formula  space group  system  observed  method  result
NpTc2  R-3m  -  -  r2SCAN meta-GGA  ΔEf 0.0 eV atom⁻¹
LaRh2Ge2  P4/nmm  -  -  r2SCAN meta-GGA  ΔEf -0.9 eV atom⁻¹
Ca2ZrTe4  Cmmm  -  -  r2SCAN meta-GGA  net magnetic moment μ 0.0 μB/atom
CaCoF6  Fm-3m  -  -  r²SCAN+U  maximum local moment m_max 0.88 Bohr magnetons; magnetization 0.09 T; energy by which FM order is favored over the best competing order 0.0 meV per magnetic atom
Li4OsO5  P-1  -  -  r2SCAN meta-GGA  ΔEf -1.8 eV atom⁻¹
AcCdInO4  C2/c  -  -  r2SCAN meta-GGA  atomic volume 16 Å³/atom
CaMg5N4  R3m  -  -  r2SCAN meta-GGA  net magnetic moment μ 0.0 μB/atom
MgNi2O4  I41/amd  -  -  r²SCAN+U  ΔEf -1.6 eV atom⁻¹
KAgCl2F  P4/mmm  -  -  r2SCAN meta-GGA  net magnetic moment μ 0.0 μB/atom
Ba2TeF2  I4/mmm  -  -  r²SCANh  theoretical E_gap 3.2 eV
titanium dioxide(B)  C2/m  -  -  r²SCAN+U  net magnetic moment μ 0.0 μB/atom
Ba2ZnBi2  Ibam  -  -  r2SCAN meta-GGA  ρ_calc 6.62 g/cm^3; formation energy ΔEcp relative to the most competing phases -49 meV atom⁻¹; energy of cohesion 2.96 eV atom⁻¹
tungsten dioxydiiodide  Pnma  -  WO2I2 (monoclinic): density 6.39 g/cm³ (298 K)  r²SCAN+rVV10  ρ_calc 6.36 g/cm^3; formation energy ΔEcp relative to the most competing phases -29 meV atom⁻¹; energy of cohesion 4.75 eV atom⁻¹; electronic DOS g(EF) 0.07 per eV per atom
MnPtF6  R-3  -  -  HSE06 hybrid DFT  bandgap calculated with the HSE06 hybrid functional 3.06 eV
Na2TcO3  C2/m  -  -  r²SCAN+rVV10  net magnetic moment μ 0.0 μB/atom
bismuth(III) selenide  Pnma  -  -  HSE06+D3  net magnetic moment μ 0.0 μB/atom
Ca4P2O  I4/mmm  -  -  r²SCANh  atomic volume 22 Å³/atom
CsCo2AsTe  I4mm  double counting: fixed, kelvin: 600  -  PBEsol+DMFT at 600 K with a fixed double counting  percentage of magnetic-ion-derived states at the poorer edge of the DMFT gap Eg, reported as 0 if Eg is zero or set by a wide band 0.0 %
WB3P5  P63mc  -  -  r2SCAN meta-GGA  atomic volume 13 Å³/atom
LiRhS2  P-3m1  -  -  DD-r²SCANH with spin-orbit coupling  Eg^dir − Eg (DD-r2SCANH) 0.23 eV
Sc2Fe17  R-3m  -  -  r2SCAN meta-GGA  ΔEf 0.0 eV atom⁻¹
manganese metasilicate  P21/c  -  density 3.819 g/cm³ (primitive clinopyroxene)  r²SCAN+U+rVV10  ρ_calc 3.85 g/cm^3; formation energy ΔEcp relative to the most competing phases -5 meV atom⁻¹
LiIr2B2  I4/mmm  -  -  r2SCAN meta-GGA  theoretical E_gap 0.0 eV
ZrBrCl  P-3m1  -  -  r²SCAN+rVV10  ΔEf -1.8 eV atom⁻¹